Calculated properties

DFT-LDA predicts that a hexagonal Pt₂CdSn(112̄0) slab (space group P6̄m2) (film thickness 6.2 Å) has a surface energy γ of 1.4 J m-2.
SevenNet-0+D3(BJ) (machine-learned potential) gives substitutional P on the S site (P_S) (next to 3 Mo) in hexagonal SnMoS₄ (space group P6̄m2) (1 in every 16 substituted) a ΔE_sub of 1.1 eV.
DFT-LDA predicts that substitutional N on the C site (N_C) in NaCl-type HfC (1 in every 16 substituted) has a ΔE_sub of -2.8 eV.
PET-MAD-S 1.6 (machine-learned potential) gives a sheet of InS a highest Γ-point phonon frequency of the simulation cell of 321.6 1/cm.
rSCAN gives neutral Ca on the Li site (Ca_Li) in orthorhombic LiCaN (space group Pnma) (pure-element reservoirs, 24-atom supercell) (remark: doubtful: it includes the strain energy of another functional's geometry) a defect formation energy of 2.0 eV.
DFT-LDA predicts that trigonal SnSTe (space group P3m1) (remark: doubtful: it includes the strain energy of another functional's geometry) has an enthalpy of formation of -0.2 eV per atom.
rSCAN gives a neutral O interstitial (Oᵢ) in trigonal Be₃CS (space group P3m1) (biaxial ε∥ = -1.2%, (0001) plane in the ordered lattice's basis, cell size 35 atoms) a theoretical widest gap in the density of states around EF of 2.192 eV and a theoretical gap between the highest occupied and lowest unoccupied levels of 2.192 eV.
PET-OMat-S (machine-learned potential) gives a neutral Al vacancy defect (v_Al) in cubic Ti₆AlTlN₂ (space group Fm3̄m) (pure-element reservoirs, 40-atom supercell) a defect formation energy of 2.8 eV.
r2SCAN meta-GGA predicts that HfZrGe2S2 (space group P4mm) has a density of states within about 0.4 eV of the Fermi energy of 0.171 states/eV per atom.
DFT (PBE) gives substitutional Cl on the B site (Cl_B) (site 1 of 2) in orthorhombic ordered Ta₀.₅Nb₀.₅B (space group Amm2) (12.5% Cl-doped) a density of states within about 0.4 eV of the Fermi energy of 0.389 states/eV per atom.
rev-vdW-DF2 predicts that a neutral Cr vacancy (site 2 of 2) in CrCl3 (space group P3212) (24-atom cell) has a mean outward relaxation of the nearest neighbours around the defect of 0.078 angstrom and a maximum host-atom displacement of 0.171 angstrom.
DFT (PBE) predicts that rhombohedral PbSnSSe (space group R3m) has an atomic volume of 27 Å^3/atom.
vdW-DF2 gives the (0001) surface of C40 TaSi2 (space group P6422) (6.6 Å film) a work function φ of 4.2 eV. As measured, TaSi2 (P6222) has a work function of 4.71 eV (298 K).
DFT (PBE) predicts that a tetragonal TaCo₂Al(110) slab (space group P4/mmm) (film thickness 7.9 Å) (remark: doubtful: it includes the strain energy of another functional's geometry) has a surface energy γ of 2.5 J m-2.
SevenNet-l3i5 (machine-learned potential) gives monoclinic ordered Hf₀.₅Zr₀.₅O₂ (space group P2₁) an enthalpy of formation of -3.5 eV per atom.
DFT (PBE) predicts that substitutional Sn on the Al site (Sn_Al) (site 2 of 3) in orthorhombic TiNbAl₆ (space group Cmmm) (2.78% Sn-doped) has an a of 5.464 angstrom, a length of lattice vector b of 8.655 angstrom, a c lattice constant of 5.457 angstrom, an average nearest-neighbor distance at the 12-coordinate dopant site of 2.902 angstrom and a change in cell volume per atom of 0.863 %.